{"formula": "CsAgTeCl₆(11-20)", "sg": "P312", "case": "film thickness 10.4 Å", "xc": "HSE06", "valence band maximum below the vacuum level [eV]": 7.11}
{"formula": "GaAl₄P₄As(100)", "sg": "Imm2", "case": "film thickness 5.8 Å", "xc": "r²SCAN", "valence band maximum below the vacuum level [eV]": 5.65}
{"formula": "Pb₂SnS₃", "case": "(100) thin film, film thickness ~8 Å, {110}-oriented with respect to the parent cubic axes", "xc": "vdW-DF3-opt1", "valence band maximum below the vacuum level [eV]": 4.74}
{"formula": "zinc oxide(100)", "sg": "Pnma", "case": "film thickness 19.8 Å", "xc": "HSE06", "valence band maximum below the vacuum level [eV]": 6.76, "observed": "ZnO (P63mc): ionisation energy 8 eV (approximate)"}
{"formula": "InGa₃N₂As₂(11-20)", "sg": "P3m1", "case": "film thickness 7.2 Å", "xc": "PBEsol", "valence band maximum below the vacuum level [eV]": 4.91}
{"formula": "Ga2AlB2P5", "sg": "Cm", "case": "(010) surface, 5.3 Å film", "xc": "HISS", "valence band maximum below the vacuum level [eV]": 6.11}
{"formula": "SrSiAs2", "sg": "I-42d", "case": "(110) surface, 12.6 Å film", "xc": "PBEsol", "valence band maximum below the vacuum level [eV]": 4.09}
{"formula": "calcium zirconate", "case": "(010) thin film, thickness ≈ 10 Å, indices referred to the ordered cell, Mg substituted for the outermost Ca", "xc": "r²SCAN", "valence band maximum below the vacuum level [eV]": 5.36}